Cs$_{2}$TlInI$_{6}$ (cesium thallium indium iodide) in No. 225
functional: r²SCAN+rVV10
calculated density: 4.82 g cm⁻³
decomposition energy ΔE$_{d}$ (compound minus competing phases): 37 meV atom⁻¹
atomization energy per atom: 2.63 eV per atom

LaY$_{3}$S$_{6}$ (lanthanum yttrium sulfide) in No. 11
functional: DFT-r2SCAN
calculated density: 4.12 g cm⁻³
decomposition energy ΔE$_{d}$ (compound minus competing phases): -11 meV atom⁻¹
atomization energy per atom: 5.86 eV per atom

Sn15SiO32 in Fmmm
functional: B3LYP
calculated density: 6.66 g cm⁻³
decomposition energy ΔE$_{d}$ (compound minus competing phases): 47 meV atom⁻¹

ordered Hg$_{0.2}$Cd$_{0.8}$S in No. 160
functional: r²SCAN+rVV10
calculated density: 5.35 g cm⁻³
decomposition energy ΔE$_{d}$ (compound minus competing phases): 12 meV atom⁻¹
atomization energy per atom: 2.81 eV per atom
measured: Hg0.2Cd0.8S (phase not stated): density 5.492 g/cm³ (orthorhombic, calculated from X-ray cell)

iridium ditelluride in No. 164
functional: vdW-DF-cx
calculated density: 10.32 g cm⁻³
decomposition energy ΔE$_{d}$ (compound minus competing phases): 27 meV atom⁻¹
total density of states (TDOS) at E$_{F}$: 0.58 per eV per atom
measured: density 10.3 g/cm³ (X-ray density)

Co$_{4}$Al$_{3}$Si (cobalt aluminum silicide) in No. 229
functional: DFT-r2SCAN
calculated density: 6.44 g cm⁻³
decomposition energy ΔE$_{d}$ (compound minus competing phases): 6 meV atom⁻¹
atomization energy per atom: 4.82 eV per atom
total density of states (TDOS) at E$_{F}$: 0.24 per eV per atom

V$_{6}$SiSb in No. 200
functional: DFT-r2SCAN
calculated density: 6.84 g cm⁻³
decomposition energy ΔE$_{d}$ (compound minus competing phases): 25 meV atom⁻¹
atomization energy per atom: 4.75 eV per atom
total density of states (TDOS) at E$_{F}$: 1.06 per eV per atom

Na$_{12}$Co$_{4}$SiO$_{4}$(CO$_{3}$)$_{4}$(PO$_{4}$)$_{3}$ in No. 1
functional: r²SCAN+U
calculated density: 3.12 g cm⁻³
decomposition energy ΔE$_{d}$ (compound minus competing phases): 16 meV atom⁻¹

Ba$_{8}$La$_{15}$SbO$_{32}$ in No. 166
functional: DFT-HSE06
calculated density: 5.57 g cm⁻³
decomposition energy ΔE$_{d}$ (compound minus competing phases): 43 meV atom⁻¹

CsSbTeO$_{6}$ in No. 74
functional: DFT-r2SCAN
calculated density: 5.93 g cm⁻³
decomposition energy ΔE$_{d}$ (compound minus competing phases): -85 meV atom⁻¹
atomization energy per atom: 4.03 eV per atom

Hf$_{3}$As (hafnium arsenide) in No. 15
functional: DFT-r2SCAN
calculated density: 12.71 g cm⁻³
decomposition energy ΔE$_{d}$ (compound minus competing phases): -42 meV atom⁻¹
atomization energy per atom: 6.21 eV per atom
total density of states (TDOS) at E$_{F}$: 0.50 per eV per atom

Sc-Nb-Ni compound ScNbNi$_{6}$ in No. 25
functional: DFT-r2SCAN
calculated density: 8.29 g cm⁻³
decomposition energy ΔE$_{d}$ (compound minus competing phases): 31 meV atom⁻¹
atomization energy per atom: 5.11 eV per atom
total density of states (TDOS) at E$_{F}$: 0.47 per eV per atom